{"compound": "LaMn₄Zr", "space_group": "Pmma, no. 51", "system": "(2,2) superlattice", "method": "GGA-PBEsol", "mean bond length at the La site for 16-fold coordination [Å]": 3.037}